Calculated properties

* triclinic Rb3Fe2I8 in P1: r²SCAN+U+rVV10 mean atomic volume 44.0 Å3/atom
* monoclinic PtAg4Au3 in C2/m: DFT (r2SCAN) mean atomic volume 17.0 Å3/atom